First-principles data

[r2SCAN] Ni3Ti-type Pd3Zr (10-11), thickness t = 9.7 Å: work function = 4.14 eV
[HISS] Mn2S6Sn (C2/m, no. 12), two-dimensional crystal, 2L: VBM depth below vacuum = 6.67 eV
[HSE06] AlInS2 (010) (Ima2, no. 46), thickness t = 9.0 Å: calculated band gap = 3.10 eV
[r2SCAN] Rb3Li3ZnCd2S6 (F222): ΔE_f = -1.28 eV atom⁻¹
[HSE06] AISe (R-3m, no. 166), Mg-on-Ag substitution, substitution level 1/7: calculated HOMO-LUMO energy gap ΔE_HL = 0.000 eV
[HSE06] Al4CoGe2Y2 (001) (I4/mmm, no. 139), thickness t = 9.7 Å (remark: doubtful: it includes the strain energy of another functional's geometry): E_surf = 1.04 J/m²
[r2SCAN] auricupride (AuCu3), (311) slab, thickness t = 5.6 Å: E_surf = 1.61 J/m²
[r2SCAN] In7AsSb6 (Cm), Cd substituting for In (site 7 of 7), 1 in 21: a = 7.946 Å, b = 4.586 Å, c = 26.39 Å, ⟨d_NN⟩ (dopant site, 4-fold coordination) = 2.763 Å, lattice volume change on a per-atom basis = -0.250 %
[HSE06] Ca3Ga9Zn2 (C2/m, no. 12), Zr-on-Ca substitution (12-fold site), substitution level 1/6: electronic density of states near the Fermi level (within about 0.4 eV) = 0.270 states/eV per atom
[HSE06] CoNi2PtSi5 (P3m1, no. 156): calculated band gap = 0.00 eV
[PBEsol] GaPd4Y5 (P4/mmm, no. 123), neutral Ga vacancy, supercell of 40 atoms: electronic density of states near the Fermi level (within about 0.4 eV) = 0.654 states/eV per atom
[HSE06] NbGa (I41/amd), (001) surface, 19.7 Å film (remark: doubtful: it includes the strain energy of another functional's geometry): E_surf = 2.39 J/m²
[LDA] GaOZr3 (Cmcm, no. 63): electronic density of states near the Fermi level (within about 0.4 eV) = 0.611 states/eV per atom
[PBEsol] BiInPt5 (P4/mmm, no. 123): electronic density of states near the Fermi level (within about 0.4 eV) = 0.401 states/eV per atom
[r2SCAN+rVV10] Au2CsRbS4 (P4/m, no. 83): ΔE_f = -0.76 eV atom⁻¹
[r2SCAN] S2Sc5 (110) (C2/c, no. 15), thickness t = 11.0 Å: electronic density of states near the Fermi level (within about 0.2 eV) = 1.015 states/eV per atom